With r2SCAN, we obtain for ScVC2 (P-6m2) a density of 4.67 g/cm^3, a signed distance to the hull of all other phases (positive above) of 18 meV atom⁻¹, a crystal binding energy relative to isolated atoms of 6.61 eV per atom and a D(EF) of 0.37 per eV per atom. With r2SCAN+rVV10, we obtain for K6MnS4 (P63mc) a density of 2.19 g/cm^3, a signed distance to the hull of all other phases (positive above) of -18 meV atom⁻¹ and a crystal binding energy relative to isolated atoms of 3.26 eV per atom. Calculations on RuNiSr2O6 (#127) with r2SCAN yield a density of 6.15 g/cm^3, a signed distance to the hull of all other phases (positive above) of 54 meV atom⁻¹, a crystal binding energy relative to isolated atoms of 5.16 eV per atom and a D(EF) of 0.22 per eV per atom. With PBE, we obtain for Na2FeO4 (Cmcm) a density of 2.77 g/cm^3, a signed distance to the hull of all other phases (positive above) of -87 meV atom⁻¹ and a crystal binding energy relative to isolated atoms of 4.19 eV per atom.